the gas-phase dissociative ionization e⁻ + PhCOOH → C7H5O2⁺ (SMILES [O]C(=O)c1ccccc1) (rearranged) + H + 2 e⁻ (parent molecule: benzoic acid) was studied in CCSD(T)//ωB97X-D3(BJ), where its 0 K thermochemical limit for the reaction equals 12.10 eV.